{"formula": "Ni4As3P2(0001) surface", "sg": "P-6m2", "xc": "RPBE", "RPBE adsorption energy of H [eV]": -0.38}
{"formula": "InCu4Ni2Sb(112) surface", "sg": "P-4m2", "xc": "RPBE", "remark": "relaxed again to a c axis 29% longer than its try's", "RPBE adsorption energy of H [eV]": -0.36}
{"formula": "AlGa2Mn5(114) surface", "sg": "I4/mmm", "xc": "RPBE", "RPBE adsorption energy of H [eV]": -0.61, "RPBE adsorption energy of N [eV]": -0.89, "hydrogen adsorption energy minus nitrogen adsorption energy calculated with the RPBE functional [eV]": 0.28}
{"formula": "half-Heusler MgNiBi", "sg": "F-43m", "case": "(111) surface", "xc": "RPBE", "RPBE adsorption energy of H [eV]": -0.48}
{"formula": "NiPtGe2", "sg": "Pmn21", "case": "(101) surface", "xc": "RPBE", "RPBE adsorption energy of H [eV]": -0.02, "DFT-RPBE CH3 adsorption energy [eV]": 0.41, "RPBE-calculated ΔE_ads(H) − ΔE_ads(CH3) [eV]": -0.42}
{"formula": "As4S4(110) surface", "sg": "C2/c", "xc": "RPBE", "RPBE adsorption energy of H [eV]": 0.84}
{"formula": "Nb3ScC4(201) surface", "sg": "Cmmm", "xc": "RPBE", "RPBE adsorption energy of H [eV]": -0.17, "DFT-RPBE OH adsorption energy [eV]": 0.07, "RPBE-calculated ΔE_ads(H) − ΔE_ads(OH) [eV]": -0.24}
{"formula": "Ga3Co4Ge(110) surface", "sg": "Im-3m", "xc": "RPBE", "RPBE adsorption energy of H [eV]": -0.24}
{"formula": "Ni3CuAl6", "sg": "P3m1", "case": "slab: large", "xc": "RPBE", "RPBE adsorption energy of H [eV]": -0.29, "RPBE adsorption energy of N [eV]": -0.03, "hydrogen adsorption energy minus nitrogen adsorption energy calculated with the RPBE functional [eV]": -0.26}
{"formula": "Zn3Ni4Ge(110) surface", "sg": "Im-3m", "case": "slab: large", "xc": "RPBE", "RPBE adsorption energy of H [eV]": -0.40, "RPBE adsorption energy of S [eV]": -1.36, "hydrogen adsorption energy minus sulfur adsorption energy calculated with the RPBE functional [eV]": 0.96}
{"formula": "Ta2WAu", "sg": "P4/nmm", "case": "(001) surface, slab: large", "xc": "RPBE", "RPBE adsorption energy of H [eV]": 0.16}
{"formula": "K10Cd5OTe9", "sg": "C2/m", "case": "(001) surface", "xc": "RPBE", "remark": "relaxed again to a b axis 6% longer than its try's", "RPBE adsorption energy of H [eV]": -0.48}
{"formula": "NiRhAs", "sg": "P4/nmm", "case": "(111) surface", "xc": "RPBE", "RPBE adsorption energy of H [eV]": -0.55, "DFT-RPBE CH3 adsorption energy [eV]": 0.88, "RPBE-calculated ΔE_ads(H) − ΔE_ads(CH3) [eV]": -1.43}
{"formula": "fluorite-type NiSi2", "xc": "RPBE", "remark": "+0.27 eV on another face", "RPBE adsorption energy of H [eV]": -0.16}
{"formula": "Ti2KO2N(0001) surface", "sg": "P63/mmc", "case": "slab: large", "xc": "RPBE", "RPBE adsorption energy of H [eV]": 0.09}
{"formula": "WNi10Cu6Al", "sg": "Pmm2", "case": "(001) surface", "xc": "RPBE", "RPBE adsorption energy of H [eV]": -0.43, "DFT-RPBE OH adsorption energy [eV]": -0.12, "RPBE-calculated ΔE_ads(H) − ΔE_ads(OH) [eV]": -0.31}